CrInBaF6 [P3m1]
functional: r2SCAN+U
1D u_rms(Ba) at 0 K: 0.042 Å
1D u_rms(In) at 0 K: 0.050 Å
1D u_rms(Cr) at 0 K: 0.042 Å
1D u_rms(F) at 0 K: 0.070 Å

NdRbP4O12 [C2/c], at 300 kelvin
functional: r2SCAN meta-GGA
κL along a in a single 100 nm grain: 1.2 W/(m·K)
intragrain lattice thermal conductivity along b for a grain size of 100 nm: 1.1 W/(m·K)
lattice thermal conductivity κL of an individual 100 nm crystallite along the c axis: 1.0 W/(m·K)

NiNdP [P6_3/mmc]
functional: r2SCAN meta-GGA
temperature coefficient of resistivity at 300 K: 0.37 % per K
77 K resistivity: 7.2 uOhm cm
resistivity of a 8 nm nanowire along the most favorable of the three axes at 300 K: 52 uOhm cm
current-weighted average electron MFP ⟨ℓ⟩ at 300 K: 3.9 nm
Drude relaxation time at 300 K: 10 fs
κel at 300 K from the Wiedemann–Franz relation: 15 W/(m·K)

Sr(OH)2·H2O [Pmc2_1]
functional: r2SCAN meta-GGA
remark: signs depend on the cell's orientation
frequency-doubling coefficient d32: 0.42 pm/V
frequency-doubling coefficient d31: 0.24 pm/V
frequency-doubling coefficient d33: 0.08 pm/V

CdZnS2 [Pna21]
functional: r2SCAN meta-GGA
average volume per atom: 22.3 Å^3/atom

AuSbO3 [C2/m], at 300 kelvin
functional: r2SCAN meta-GGA
frequency at which the normalised accumulated lattice thermal conductivity reaches 50%: 53 cm⁻¹
frequency at which the normalised accumulated lattice thermal conductivity reaches 90%: 173 cm⁻¹

NbCa2O3N [Cmc2_1], at 300 kelvin
functional: r2SCAN meta-GGA
κL: 7.7 W/(m·K)
isotopically pure lattice thermal conductivity: 7.8 W/(m·K)
lattice thermal conductivity of a polycrystal with 100 nm grains: 5.0 W/(m·K)
phonon thermal diffusivity: 3.4 mm²/s
ρc_v: 2.30 MJ/(m³ K)
anharmonic phonon linewidth as a percentage of phonon frequency (weighted by heat capacity): 1.8

Al2SrP2 [P6_3/mmc]
functional: r2SCAN meta-GGA
avg. on-site spring constant k of Sr: 90 N/m
avg. on-site spring constant k of Al: 135 N/m
avg. on-site spring constant k of P: 143 N/m